{"compound": "BaPdScTe3", "space_group": "#11", "method": "HSE", "calculated band gap with spin-orbit coupling [eV]": 0.00}
{"compound": "CsLiUTe3", "space_group": "#63", "method": "r2SCAN+rVV10", "calculated band gap with spin-orbit coupling [eV]": 0.00}
{"compound": "ZrPd3Au2", "space_group": "#65", "method": "r²SCAN", "calculated band gap with spin-orbit coupling [eV]": 0.00}
{"compound": "Cr5Te4Se4", "space_group": "#12", "method": "r²SCAN", "calculated band gap with spin-orbit coupling [eV]": 0.00}